1. Cd₃SeTe₂ (space group I-4m2): PBEsol a 4.503 Å, lattice parameter c 18.97 Å, crystallographic density D_x 5.796 g/cm3, average nearest-neighbour interatomic distance 2.731 Å